[DFT-r2SCAN] ZrTi2O6 in P1: ε_s = 53.9
[r2SCAN and HSE06] Gd2O3 in R-3c: ε_s = 16.8 [experimental value: Gd2O3 (Ia-3): static permittivity 10]